Simulation summary

With DFT (r2SCAN), we obtain for Ag3SBr (R32) a formation energy of -0.27 eV/atom.

Calculations on cubic perovskite PbMoO3 (Pm-3m) (external pressure of 4 GPa) with PET-OMAD-S (machine-learned potential) yield a lowest optical phonon at the zone centre (negative if imaginary) of 49.34 cm⁻¹.